Formula & Symmetry & Method & Result \\
\hline
CuInZrSe3 & Cmcm & DFT (r2SCAN) & energy above hull 51 meV/atom; cohesive energy 4.23 eV/atom; density 5.98 g/cm³ \\
Sr$_{2}$Pt$_{4}$Ge$_{3}$As & P$\bar{4}$m2 & DFT (r2SCAN) & field gradient Vzz (Sr) -1.09 ×10²¹ V/m²; field gradient's asymmetry (Sr) 0.37; quadrupole coupling size (Sr) 8.07 MHz; highest NQR line (Sr) 1.33 MHz; field gradient Vzz (As) -8.82 ×10²¹ V/m²; field gradient's asymmetry (As) 0.00 \\